First-principles data

Within PBE+D3(BJ), trigonal ordered WS0.5Se1.5 [P-3m1] is found to have a calculated lowest direct bandgap of 1.540 eV.